Computed values

crystal & space group & theory & remark & formation enthalpy [eV per atom] \\
\hline
tetragonal YRu2Zn2C & P4/mmm, #123 & HSE06 & - & -0.35 \\
Mg3BN3 & P63/m & WC & doubtful: it includes the strain energy of another functional's geometry & -0.95 \\